Computed values

Si2GeO6 in C222, no. 21 was studied in DFT-LDA (remark: doubtful: it includes the strain energy of another functional's geometry), where its formation energy referenced to the P6222 phases of SiO2 and GeO2 equals 2.674 meV/atom.